DFT results

## Li7BiSe2 (Ibam)
HSE06 results
calculated band gap: 1.86 eV

## YZnC6 (P6/mmm, no. 191)
r²SCAN+D4 results
calculated band gap: 0.00 eV

## BiSbF7 (P1)
HSE06 results
calculated band gap: 5.02 eV

## Hg2Ga2S5 (C2, no. 5)
DD-r²SCANH with spin-orbit coupling results
calculated band gap: 2.54 eV

## cadmium difluoride (P4_2/mnm, no. 136)
an optimally tuned hybrid with spin-orbit coupling results
calculated band gap: 7.58 eV
measured: CdF2 (cubic fluorite, Fm-3m): band gap 8.0 eV

## LiCa2ICl3F (P-1)
HSE06 results
calculated band gap: 5.96 eV

## Ca2MnAsN (P4/mmm, no. 123)
r2SCAN results
calculated band gap: 0.21 eV

## Ba3AgTeO6F (P21/m)
r2SCAN results
calculated band gap: 1.55 eV

## Lu2TiO5 (Cmcm)
r²SCANh results
calculated band gap: 4.40 eV

## monoclinic lanthanum orthotantalate
evGW0 results
calculated band gap: 5.84 eV

## BaPbTe2 (P4_12_12, no. 92)
r²SCAN+rVV10 results
calculated band gap: 1.92 eV

## La2ZnO2Te2 (P4_2/nmc, no. 137)
HSE06 results
calculated band gap: 2.51 eV

## MgSi2B12 (Pnma, no. 62)
HSE06 results
calculated band gap: 2.64 eV

## Cu2BeSiTe4 (I-4, no. 82)
DD-r²SCANH with spin-orbit coupling results
calculated band gap: 1.15 eV

## HgMo2Te4 (P-3m1, no. 164)
HSE06 results
calculated band gap: 1.45 eV

## magnesium dodecahydrododecaborate (R3, no. 146)
HSE06 results
calculated band gap: 6.19 eV

## Zr2TaPbC2 (P6_3/mmc, no. 194)
r2SCAN results
calculated band gap: 0.00 eV

## silver(I) sulfide (Fd-3m, no. 227)
HSE06 results
calculated band gap: 0.00 eV
measured: Ag2S (α, acanthite, P21/c): band gap 0.9 eV (300 K, direct)

## CuGaSi2O6 (C2/c, no. 15)
HSE06 results
calculated band gap: 2.90 eV

## Li2ZnF4 (Cmmm, no. 65)
HSE06 results
calculated band gap: 7.73 eV

## Cu16Cd8Sn7TcTe24Se8 (Cm)
HSE06 results
calculated band gap: 0.86 eV

## Zn15Hf16SnO48 (R3)
HSE06 results
calculated band gap: 3.08 eV

## CrTa2Re2O15 (C2, no. 5)
HSE06 results
calculated band gap: 2.55 eV

## columbium (Pnma, no. 62)
r2SCAN results
calculated band gap: 0.00 eV
measured: Nb (Im-3m): band gap 0 eV (a metal, no gap)